Calculated properties

Compound & Case & Functional & Remark & Result \\
\hline
clean silver (111) surface & ordered monolayer of the thiol C12H23F3S (R-SH → RS* + ½ H2, R = 12,12,12-trifluorododecyl), 4.63 molecules per nm², 1 per cell & rev-vdW-DF2 & not checked against measurements; without the metal adatoms that real thiolates bind & per-molecule reaction energy ΔE$_{r}$ (from the uncoated surface and gaseous reactant, ΔE$_{r}$ < 0 favorable) -1.69 eV; energy change per unit area on reaction of the gas with the uncoated surface (negative if energy is released) -7.8 eV/nm² \\
bare (110)-oriented RuAl surface & ordered monolayer of the amine C18H39N (R-NH2 → RNH2*, R = octadecyl), 3.19 molecules per nm², 2 per cell & BEEF-vdW on rev-vdW-DF2 geometries & not checked against measurements; r2SCAN+rVV10's magnetism here may be an artefact & per-molecule reaction energy ΔE$_{r}$ (from the uncoated surface and gaseous reactant, ΔE$_{r}$ < 0 favorable) -1.84 eV; bare-substrate work function 4.91 eV \\
clean gold (111) surface & ordered monolayer of the phosphonic acid C7H9O3P (R-PO(OH)2 → RPO3H* + ½ H2, R = benzyl), 3.92 molecules per nm², 2 per cell & optB88-vdW on rev-vdW-DF2 geometries & not checked against measurements; without the herringbone reconstruction & per-molecule reaction energy ΔE$_{r}$ (from the uncoated surface and gaseous reactant, ΔE$_{r}$ < 0 favorable) -0.99 eV \\
bare (10-10)-oriented GaN surface & ordered monolayer of the carboxylic acid C5H10O2 (R-COOH → RCOO* + H*, R = butyl, H* on a surface anion), 3.04 molecules per nm², 1 per cell & rev-vdW-DF2 & not checked against measurements & per-molecule reaction energy ΔE$_{r}$ (from the uncoated surface and gaseous reactant, ΔE$_{r}$ < 0 favorable) -3.69 eV; energy change per unit area on reaction of the gas with the uncoated surface (negative if energy is released) -11.2 eV/nm² \\
clean aluminum (111) surface & ordered monolayer of the phosphonic acid C10H6F17O3P (R-PO(OH)2 → RPO3* + H2, R = 1H,1H,2H,2H-perfluorodecyl), 3.63 molecules per nm², 1 per cell & BEEF-vdW on rev-vdW-DF2 geometries & not checked against measurements; a thicker slab binds a little more weakly & per-molecule reaction energy ΔE$_{r}$ (from the uncoated surface and gaseous reactant, ΔE$_{r}$ < 0 favorable) -3.85 eV \\
bare rutile TiO2(110) & ordered monolayer of the carboxylic acid C11H5F17O2 (R-COOH → RCOO* + H*, R = 1H,1H,2H,2H-perfluorodecyl, H* on a surface anion), 2.09 molecules per nm², 2 per cell & r2SCAN+rVV10 on rev-vdW-DF2 geometries & not checked against measurements; sensitive to the slab's thickness & per-molecule reaction energy ΔE$_{r}$ (from the uncoated surface and gaseous reactant, ΔE$_{r}$ < 0 favorable) -2.85 eV \\
bare AlN(10-10) & ordered monolayer of the carboxylic acid C12H24O2 (R-COOH → RCOO* + H*, R = undecyl, H* on a surface anion), 4.32 molecules per nm², 2 per cell & optB88-vdW on rev-vdW-DF2 geometries & not checked against measurements & per-molecule reaction energy ΔE$_{r}$ (from the uncoated surface and gaseous reactant, ΔE$_{r}$ < 0 favorable) -5.27 eV \\
clean platinum (111) surface & ordered monolayer of the phosphonic acid C6H7O3P (R-PO(OH)2 → RPO3* + H2, R = phenyl), 5 molecules per nm², 2 per cell & optB88-vdW on rev-vdW-DF2 geometries & not checked against measurements & per-molecule reaction energy ΔE$_{r}$ (from the uncoated surface and gaseous reactant, ΔE$_{r}$ < 0 favorable) -0.43 eV \\
clean tantalum (110) surface & ordered monolayer of the phosphonic acid C12H24F3O3P (R-PO(OH)2 → RPO3H* + ½ H2, R = 12,12,12-trifluorododecyl), 3.26 molecules per nm², 1 per cell & BEEF-vdW on rev-vdW-DF2 geometries & not checked against measurements & per-molecule reaction energy ΔE$_{r}$ (from the uncoated surface and gaseous reactant, ΔE$_{r}$ < 0 favorable) -3.66 eV; bare-substrate work function 5.00 eV \\
bare RuO2(110) & ordered monolayer of the thiol C8H18S (R-SH → RS* + H*, R = octyl, H* on a surface anion), 2.55 molecules per nm², 1 per cell & r2SCAN+rVV10 on rev-vdW-DF2 geometries & not checked against measurements; r2SCAN+rVV10's magnetism here may be an artefact; without spin, though the layer may be magnetic & per-molecule reaction energy ΔE$_{r}$ (from the uncoated surface and gaseous reactant, ΔE$_{r}$ < 0 favorable) -3.12 eV \\
clean tungsten (110) surface & ordered monolayer of the phosphonic acid C11H23O3P (R-PO(OH)2 → RPO3H* + ½ H2, R = undec-10-enyl), 4.04 molecules per nm², 2 per cell & r2SCAN+rVV10 on rev-vdW-DF2 geometries & not checked against measurements & per-molecule reaction energy ΔE$_{r}$ (from the uncoated surface and gaseous reactant, ΔE$_{r}$ < 0 favorable) -3.76 eV; bare-substrate work function 5.02 eV \\
clean molybdenum (110) surface & ordered monolayer of the thiol C11H25NS (R-SH → RS* + ½ H2, R = 11-aminoundecyl), 4.09 molecules per nm², 2 per cell & rev-vdW-DF2 & not checked against measurements & per-molecule reaction energy ΔE$_{r}$ (from the uncoated surface and gaseous reactant, ΔE$_{r}$ < 0 favorable) -3.45 eV; energy change per unit area on reaction of the gas with the uncoated surface (negative if energy is released) -14.1 eV/nm²; bare-substrate work function 4.83 eV \\
bare hexagonal La2O3(0001) & ordered monolayer of the sulfonic acid C6H6O3S (R-SO3H → RSO3* + H*, R = phenyl, H* on a surface anion), 4.99 molecules per nm², 2 per cell & BEEF-vdW on rev-vdW-DF2 geometries & not checked against measurements; includes a rearrangement of the surface & per-molecule reaction energy ΔE$_{r}$ (from the uncoated surface and gaseous reactant, ΔE$_{r}$ < 0 favorable) -1.61 eV \\
α-quartz SiO2(10-10) with 7.6 vicinal silanols per nm² & ordered monolayer of the silanetriol C8H20O3Si (O-H* + R-Si(OH)3 → O-Si(OH)2R* + H2O, R = octyl), 3.82 molecules per nm², 1 per cell & optB88-vdW on rev-vdW-DF2 geometries & not checked against measurements; the silanes aren't cross-linked & per-molecule reaction energy ΔE$_{r}$ (from the uncoated surface and gaseous reactant, ΔE$_{r}$ < 0 favorable) -1.59 eV \\
Ge(111), with one H on each top Ge atom & ordered monolayer of the alkyne C10H18 (Ge-H* + R-C≡CH → Ge-CH=CHR*, R = octyl), 4.81 molecules per nm², 2 per cell & r2SCAN+rVV10 on rev-vdW-DF2 geometries & not checked against measurements & per-molecule reaction energy ΔE$_{r}$ (from the uncoated surface and gaseous reactant, ΔE$_{r}$ < 0 favorable) -2.68 eV \\
bare CoSi2(111), ending in a Si-Co-Si trilayer & ordered monolayer of the amine C8H19N (R-NH2 → RNH2*, R = octyl), 3.28 molecules per nm², 2 per cell & optB88-vdW on rev-vdW-DF2 geometries & not checked against measurements & per-molecule reaction energy ΔE$_{r}$ (from the uncoated surface and gaseous reactant, ΔE$_{r}$ < 0 favorable) -1.60 eV \\
bare Co(0001) & ordered monolayer of the carboxylic acid C19H38O2 (R-COOH → RCOO* + ½ H2, R = octadecyl), 3.81 molecules per nm², 1 per cell & rev-vdW-DF2 & not checked against measurements & per-molecule reaction energy ΔE$_{r}$ (from the uncoated surface and gaseous reactant, ΔE$_{r}$ < 0 favorable) -2.48 eV; energy change per unit area on reaction of the gas with the uncoated surface (negative if energy is released) -9.4 eV/nm²; bare-substrate work function 5.22 eV \\
bare (100)-oriented TiN surface & ordered monolayer of the phosphonic acid C6H2F5O3P (R-PO(OH)2 → RPO3H* + ½ H2, R = pentafluorophenyl), 3.2 molecules per nm², 2 per cell & BEEF-vdW on rev-vdW-DF2 geometries & not checked against measurements & per-molecule reaction energy ΔE$_{r}$ (from the uncoated surface and gaseous reactant, ΔE$_{r}$ < 0 favorable) -3.09 eV; bare-substrate work function 3.15 eV \\
bare Re(0001) & ordered monolayer of the thiol C10H5F17S (R-SH → RS* + ½ H2, R = 1H,1H,2H,2H-perfluorodecyl), 3.81 molecules per nm², 1 per cell & rev-vdW-DF2 & not checked against measurements & per-molecule reaction energy ΔE$_{r}$ (from the uncoated surface and gaseous reactant, ΔE$_{r}$ < 0 favorable) -2.66 eV; energy change per unit area on reaction of the gas with the uncoated surface (negative if energy is released) -10.1 eV/nm²; bare-substrate work function 5.28 eV \\
bare rutile GeO2(110) & ordered monolayer of the thiol C10H5F17S (R-SH → RS* + H*, R = 1H,1H,2H,2H-perfluorodecyl, H* on a surface anion), 3.74 molecules per nm², 2 per cell & optB88-vdW on rev-vdW-DF2 geometries & not checked against measurements; sensitive to the slab's thickness & per-molecule reaction energy ΔE$_{r}$ (from the uncoated surface and gaseous reactant, ΔE$_{r}$ < 0 favorable) -2.37 eV \\
bare NiAl(110) & ordered monolayer of the carboxylic acid C7HF5O2 (R-COOH → RCOO* + ½ H2, R = pentafluorophenyl), 3.46 molecules per nm², 2 per cell & rev-vdW-DF2 & not checked against measurements & per-molecule reaction energy ΔE$_{r}$ (from the uncoated surface and gaseous reactant, ΔE$_{r}$ < 0 favorable) -1.92 eV; energy change per unit area on reaction of the gas with the uncoated surface (negative if energy is released) -6.7 eV/nm²; bare-substrate work function 4.91 eV \\
bare tetragonal SrTiO3(001), SrO-ended & ordered monolayer of the amine C4H11N (R-NH2 → RNH2*, R = butyl), 3.3 molecules per nm², 1 per cell & optB88-vdW on rev-vdW-DF2 geometries & not checked against measurements & per-molecule reaction energy ΔE$_{r}$ (from the uncoated surface and gaseous reactant, ΔE$_{r}$ < 0 favorable) -1.23 eV \\
clean β-Ga$_{2}$O$_{3}$ (010) surface & ordered monolayer of the thiol C18H38S (R-SH → RS* + H*, R = octadecyl, H* on a surface anion), 4.37 molecules per nm², 3 per cell & rev-vdW-DF2 & not checked against measurements; the uncoated surface has a lower, rebuilt form & per-molecule reaction energy ΔE$_{r}$ (from the uncoated surface and gaseous reactant, ΔE$_{r}$ < 0 favorable) -3.35 eV; energy change per unit area on reaction of the gas with the uncoated surface (negative if energy is released) -14.6 eV/nm² \\
bare (1-102)-oriented α-Al$_{2}$O$_{3}$ substrate & ordered monolayer of the sulfonic acid C6H6O3S (R-SO3H → RSO3* + H*, R = phenyl, H* on a surface anion), 2.74 molecules per nm², 2 per cell & r2SCAN+rVV10 on rev-vdW-DF2 geometries & not checked against measurements & per-molecule reaction energy ΔE$_{r}$ (from the uncoated surface and gaseous reactant, ΔE$_{r}$ < 0 favorable) -3.95 eV \\
bare θ-TaN(0001), ending in Ta & ordered monolayer of the phosphonic acid C4H11O3P (R-PO(OH)2 → RPO3H* + ½ H2, R = butyl), 3.36 molecules per nm², 1 per cell & rev-vdW-DF2 & not checked against measurements; the uncoated surface has a lower, rebuilt form; a packing that reacted further is lower, so the layer may not last & per-molecule reaction energy ΔE$_{r}$ (from the uncoated surface and gaseous reactant, ΔE$_{r}$ < 0 favorable) -3.23 eV; energy change per unit area on reaction of the gas with the uncoated surface (negative if energy is released) -10.9 eV/nm² \\
Si(110), with one H on each top Si atom & ordered monolayer of the alkene C6H12 (Si-H* + R-CH=CH2 → Si-CH2CH2R*, R = butyl), 3.19 molecules per nm², 2 per cell & r2SCAN+rVV10 on rev-vdW-DF2 geometries & not checked against measurements & per-molecule reaction energy ΔE$_{r}$ (from the uncoated surface and gaseous reactant, ΔE$_{r}$ < 0 favorable) -1.66 eV \\
bare TiC(100) & ordered monolayer of the phosphonic acid C12H27O3P (R-PO(OH)2 → RPO3H* + ½ H2, R = dodecyl), 4.29 molecules per nm², 2 per cell & BEEF-vdW on rev-vdW-DF2 geometries & not checked against measurements & per-molecule reaction energy ΔE$_{r}$ (from the uncoated surface and gaseous reactant, ΔE$_{r}$ < 0 favorable) -2.14 eV; bare-substrate work function 4.65 eV \\
bare Cu(110) & ordered monolayer of the carboxylic acid C13H26O2 (R-COOH → RCOO* + ½ H2, R = dodecyl), 3.72 molecules per nm², 1 per cell & optB88-vdW on rev-vdW-DF2 geometries & not checked against measurements; a thicker slab binds a little more weakly & per-molecule reaction energy ΔE$_{r}$ (from the uncoated surface and gaseous reactant, ΔE$_{r}$ < 0 favorable) -2.54 eV \\
4H-SiC(0001) surface with 1 ML OH (one per outermost Si atom) & ordered monolayer of the aminosilane C6H17NSi (O-H* + R-SiMe2(NMe2) → O-SiMe2R* + HNMe2, R = ethyl), 2.04 molecules per nm², 1 per cell & optB88-vdW on rev-vdW-DF2 geometries & not checked against measurements; on the hexagonally stacked one of this polytype's two terraces & per-molecule reaction energy ΔE$_{r}$ (from the uncoated surface and gaseous reactant, ΔE$_{r}$ < 0 favorable) -0.67 eV \\
bare MgO(100) & ordered monolayer of the thiol C10H5F17S (R-SH → RS* + H*, R = 1H,1H,2H,2H-perfluorodecyl, H* on a surface anion), 3.79 molecules per nm², 2 per cell & optB88-vdW on rev-vdW-DF2 geometries & not checked against measurements; protons moved, so the layer isn't quite the equation's product & per-molecule reaction energy ΔE$_{r}$ (from the uncoated surface and gaseous reactant, ΔE$_{r}$ < 0 favorable) -1.80 eV \\
clean rhodium (111) surface & ordered monolayer of the phosphonic acid C10H6F17O3P (R-PO(OH)2 → RPO3* + H2, R = 1H,1H,2H,2H-perfluorodecyl), 2.68 molecules per nm², 1 per cell & r2SCAN+rVV10 on rev-vdW-DF2 geometries & not checked against measurements & per-molecule reaction energy ΔE$_{r}$ (from the uncoated surface and gaseous reactant, ΔE$_{r}$ < 0 favorable) -1.83 eV; bare-substrate work function 5.24 eV \\
β-Si3N4(0001) with 6.0 OH and 6.0 NH per nm² & ordered monolayer of the aminosilane C15H36N2Si (O-H* + R-SiMe2(NMe2) → O-SiMe2R* + HNMe2, R = 11-aminoundecyl), 2 molecules per nm², 1 per cell & optB88-vdW on rev-vdW-DF2 geometries & not checked against measurements; the uncoated surface has a lower, rebuilt form & per-molecule reaction energy ΔE$_{r}$ (from the uncoated surface and gaseous reactant, ΔE$_{r}$ < 0 favorable) -2.14 eV \\